DFT results

Calculations on gaseous Ni(C12H28NP2Se2)2 (C12H28NP2Se2 has SMILES CC(C)P(=[Se])(N=P([Se-])(C(C)C)C(C)C)C(C)C) (from the crystal with space group P-1, 2 formula units per primitive cell) with r2SCAN on an unrelaxed geometry taken from a crystal yield an energy of the S = 0 state relative to the S = 1 state of 100 kJ/mol. Calculations on a neutral missing B atom in B₂Ti [P6/mmm] (B chemical potential set to that of the pure element) with PBEsol on rescaled r2SCAN geometries (remark: not checked against measurements) yield a formation energy of 3.4 eV. With PBEsol, we obtain for wurtzite GaN with Lu on 8.33% of the cation sites (stress-free, one quasi-random Ga44Lu4N48 cell, uniform polarization reversal through the layered hexagonal structure) (remark: not checked against measurements) a switching barrier Eb of 393.9 meV per formula unit, a reaction energy of polarization switching, E_final − E_initial, without dopant rearrangement of 0.0 meV per formula unit and a half the switched polarization along c of 128.5 μC/cm². With LAK + a wind-force scattering model, we obtain for the vacancy-mediated jump of one Ga solute atom into an adjacent vacant Ru site in Ru [P6₃/mmc] (hop length 2.7 Å, hop vector (1, 1, 0) in units of the lattice vectors a, b, c) (remark: the same calculation in r2SCAN missed its lab check; its sign is often wrong in transition metals) a wind effective charge–resistivity product K for current along the hop direction (negative if the atom is pushed with the electrons) of 64 μΩ·cm. With PBE0-D3(BJ), we obtain for the gas-phase reaction CoCl3 → CoCl2 + Cl a r(Co-Cl), leaving ligand, reactant geometry of 2.083 Å, a summed Wiberg-Mayer bond order to the departing ligand of 0.80, a relaxed force constant of the bond that breaks of 258 N/m, a Bader charge of the leaving ligand in the reactant of -0.45 e and an unrelaxed electronic dissociation energy of 244 kJ/mol. With r2SCAN on r2SCAN+rVV10 geometries, we obtain for a free-standing (001) film of 6 cation layers cut from tetragonal (P42/nmc) HfO2 (indexed on a 3.6 × 3.6 × 5.2 Å cell, with 1 × (O replaced by 2 F) on each face per 25 Å² cell) (remark: not checked against measurements; the film left that phase as it relaxed, and what it became depends on the search) an excess energy normalised to surface area, averaged over both sides, taking the crystal and free HF and H₂O at 0 K as zero of -0.333 J/m², a relative energy (references: monoclinic P21/c bulk, free HF and free H₂O, 0 K) of 59.6 meV per cation, a substitution energy per O replaced with 2 F, relative to the clean slab, with HF as reactant and H₂O as by-product (negative if exothermic) of -2.885 eV and a magnitude of the vacuum-level step across the film of 0.00 eV. With r²SCAN, we obtain for an O atom (bonded to 2 In and 2 Zn; 3.18 Å from the defect) at interstitial H (charge +1; as a hydroxyl; nearest metals In at 2.6 Å, Zn at 2.7 Å, In at 2.8 Å, Ga at 3.0 Å and In at 3.1 Å) in a-InGaZnO₄ at a low density of 5.53 g/cm³ (remark: such values missed their lab check; a learned potential made the glass) an electric quadrupole coupling constant C_Q of the O-17 nucleus of 1.41 MHz and an EFG asymmetry parameter η of 0.54. With r2SCAN + SOC, we obtain for TiNiAs [Pnma] (r2SCAN structure, axes b < a < c) a ballistic conductance per unit area across the (111) plane of 0.330 ×10¹⁵ S/m². With r2SCAN on HSE06 geometries, we obtain for substitutional Au on the Si site in alpha-quartz O₂Si [P3₂21] (charge 0, spin 1/2, about C1 symmetry, nucleus: O with 1 Si at 1.61 Å and 1 Au at 1.92 Å, part of the defect, 2.64 Å from the atom with the most spin) (remark: in a test radical the isotropic part was over 25% off the all-electron value) an isotropic hyperfine parameter a for ¹⁷O of -2.10 MHz and an anisotropic ¹⁷O hyperfine coupling constant b (A∥ = a + 2b) of -2.49 MHz. With ωB97X-D3(BJ), we obtain for gaseous MoO2(NMe2) (name: (dimethylamido)dioxomolybdenum) a zero-point energy of 2.421 eV. With r²SCAN, we obtain for an O atom (bonded to 3 In; 3.89 Å from the defect) at an O vacancy (charge 0; the missing O was bonded to 3 In; nearest metals In at 1.8 Å, In at 2.3 Å, In at 2.3 Å, In at 3.1 Å and In at 3.6 Å) in amorphous multicomponent oxide with In, Ga and Zn cations in a mole ratio of 10:1:1 (remark: such values missed their lab check; a learned potential made the glass; it may ionize in a larger cell) an electric quadrupole coupling constant C_Q of the O-17 nucleus of 5.45 MHz and an EFG asymmetry parameter η of 0.44. Calculations on wurtzite GaN co-doped with Be (16.7% of cation sites) and Zr (16.7% of cation sites) (unstressed, disorder represented by a single Ga₃₂Be₈Zr₈N₄₈ quasirandom cell) with r2SCAN+rVV10 yield a cell volume per cation of 22.63 Å³, a ratio of lattice constants c/a of 1.584 and a mean wurtzite internal parameter u of 0.3843. Calculations on wurtzite Ga₀.₇₅Sc₀.₂₅N with 4.17% La on the cation sublattice (cell relaxed to zero stress, single Ga₃₄Sc₁₂La₂N₄₈ SQS, all units switched together via the layered hexagonal phase) with LDA (remark: the same calculation in r2SCAN+rVV10 missed its lab check; real films switch at far lower fields) yield an Ec (intrinsic, max. path slope, forward) of 23.3 MV/cm and a backward intrinsic coercive field (maximum-slope estimate from the switching path) of 23.3 MV/cm. Calculations on substitutional P on the C site in 3C-CSi [F4̄3m] (using elemental reference phases for the atomic chemical potentials) with r2SCAN with HSE06 band edges (remark: not converged with the cell's size; not checked against measurements) yield a defect formation energy with EF halfway between the VBM and CBM of 1.25 eV and a favored charge state for the Fermi level at the gap center of 1 e. Calculations on cleavage of CH₃N(CH₂)CHC(CH₂)O* into CH₃NCHC(CH₂)O* and CH₂* on δ-Ni₂Si(100) terminated by Ni (axis convention b < a < c) with rev-vdW-DF2 (remark: not checked against measurements) yield a reaction energy E_rxn, non-interacting separate adsorbates of -0.12 eV. With PBEsol, we obtain for PtSnY [Pnma] (at the r2SCAN equilibrium geometry, lattice constants ordered b < a < c) a resistivity–mean free path product for transport along a, constant-λ approximation of 24.3 ×10⁻¹⁶ Ω m², a product of bulk resistivity and electron mean free path for current along b, with constant mean free path of 12.7 ×10⁻¹⁶ Ω m², a c-axis ρ₀λ figure of merit in the constant-mean-free-path approximation of 25.1 ×10⁻¹⁶ Ω m² and a ρλ (constant λ, from direction-averaged σ) of 18.8 ×10⁻¹⁶ Ω m².